First-principles data

H<sub>2</sub> on N(CH<sub>3</sub>)<sub>2</sub>-covered, Al-terminated Al<sub>3</sub>Ti(110) (N(CH<sub>3</sub>)<sub>2</sub> coverage 3.6 nm⁻²), periodic surface cell of 1.4 square nanometres by rev-vdW-DF2 => d_H–H of the adsorbed species 0.75 Å